Crystal; Symmetry; System; Method; Remark; Energy of substitution [eV]
cubic strontium difluoride; -; substitutional yttrium impurity at the strontium site, 1 in every 8 substituted; vdW-DF-C09; doubtful: it includes the strain energy of another functional's geometry; 2.28
zinc-blende ZnTe; -; substitutional arsenic impurity at the tellurium site, 1 in every 16 substituted; SevenNet-0 (machine-learned potential); -; 0.86
AlB2P3; P3m1, no. 156; substitutional silicon impurity at the aluminum site, 1 in every 4 substituted; rSCAN; doubtful: it includes the strain energy of another functional's geometry; 1.01
eskolaite (chromium sesquioxide); -; substitutional chlorine impurity at the oxygen site, 1 in every 24 substituted; r2SCAN; doubtful: it includes the strain energy of another functional's geometry; 5.48
zinc-blende gallium bismide; F-43m, no. 216; substitutional germanium impurity at the gallium site, 1 in every 16 substituted; PBEsol; -; 0.56
CGeSi14; P-42m, no. 111; substitutional phosphorus impurity at the silicon site (site 4 of 5), 1 in every 28 substituted; r2SCAN; doubtful; 0.31
ordered Cd0.25Zn0.75S0.75Se0.25; Cm, no. 8; substitutional chlorine impurity at the selenium site, at a (001) biaxial strain of +1.6% (ordered structure's axes), site fraction 1/4; MACE-MPA-0 (machine-learned potential); -; 0.09
SnMoSe4; P-6m2, no. 187; substitutional arsenic impurity at the selenium site (next to 3 Mo), 1 in every 16 substituted; PET-OMat-S (machine-learned potential); doubtful: it includes the strain energy of another functional's geometry; 1.18
ordered Ge0.125Si0.875; Pm, no. 6; substitutional arsenic impurity at the germanium site, 1 in every 4 substituted; LDA; doubtful: it includes the strain energy of another functional's geometry; 0.45
Hf2CSn MAX phase; -; substitutional indium impurity at the tin site, 1 in every 8 substituted; r2SCAN; -; -0.07
Ti4AlC2Sb; P-6m2, no. 187; substitutional tin impurity at the aluminum site, 1 in every 4 substituted; PBE; doubtful: it includes the strain energy of another functional's geometry; -0.31
CdIn2O4 (cadmium indium oxide); I4_1/amd, no. 141; substitutional zirconium impurity at the indium site, 1 in every 8 substituted; PBEsol; doubtful: it includes the strain energy of another functional's geometry; -4.26